DFT results

Ta in Im$\bar{3}$m, no. 229, B interstitial defect ($\mathrm{B_{i}}$), B at its preferred site, with 6 Ta in its coordination shell by r2SCAN → Bader charge of B -1.68 e, Bader volume of B 11.1 Å³
Mo in Im$\bar{3}$m, no. 229, pair of substitutional Ti and S atoms on the Mo sublattice, periodic simulation cell of 108 sites by r2SCAN (remark: this method missed its lab check on indium's pairs in Cu and Ag) → binding energy (of the most stable configuration found, positive if they attract) 0.092 eV
WO$_3$ in P2$_1$/c, no. 14, Ag interstitial defect ($\mathrm{Ag_{i}}$) by HSE06 (remark: a lower state may be missing; a charge may not be stable; this method missed its lab check on levels) → zero phonon line (electron capture at charge +2) 2.52 eV, relaxation energy (electron capture at charge +2) 1.05 eV, mean phonon energy (electron capture at charge +2) 57 meV, lower bound on the Huang Rhys factor (electron capture at charge +2) 18.3, classical barrier to nonradiative capture (electron capture at charge +2) 0.52 eV, emission peak if radiative (electron capture at charge +2) 1.47 eV
silicon (100) surface in the 2×1 reconstruction with one fluorine atom at each end of every dimer, etch step (*Si)2(*SiF)SiF → the surface without it + SiF2(g) (SiF2 leaving, with its neighbour's F; biaxially strained by +2%), simulation cell of 1.23 nm² by RPBE//r²SCAN+rVV10 (remark: not checked against measurements; for the first to leave a perfect terrace) → reaction energy (to the adsorbed products, before desorption) 4.31 eV